Simulation summary

Within r²SCAN+rVV10, a slab model of the monoclinic Hf0.5Zr0.5O2 (001) surface (P21/c, free-standing, 6 cation layers) (4 H2O adsorbed on each side of the slab per 27 Å² cell, alternating Hf and Zr cation planes) (remark: not checked against measurements; some molecules are loosely bound and turn easily; sensitive to the arrangement of H) is found to have an absolute electrostatic potential energy difference between the vacuum regions on either side of the slab of 1.43 eV and a ΔIP vs. bare film (bulk VBM reference, mean of both surfaces) of -1.63 eV.
a slab model of the monoclinic ZrO2 (-101) surface (P21/c, free-standing, 8 cation layers) (double-sided HCl adsorption, 3 per side per 35 Å² cell) was studied in r²SCAN on r²SCAN+rVV10 geometries (remark: not checked against measurements; sensitive to the arrangement of H), where its absolute electrostatic potential energy difference between the vacuum regions on either side of the slab equals 0.01 eV.
an unsupported (010) nanosheet comprising 6 cationic layers of antipolar Pbca-HfO2 (planes indexed using lattice constants 10.0, 5.2, 5.0 Å, after adsorption of 2 H2O on each face of the 50 Å² cell) was studied in PBEsol on r²SCAN+rVV10 geometries (remark: not checked against measurements; sensitive to the arrangement of H), where its absolute electrostatic potential energy difference between the vacuum regions on either side of the slab equals 0.01 eV.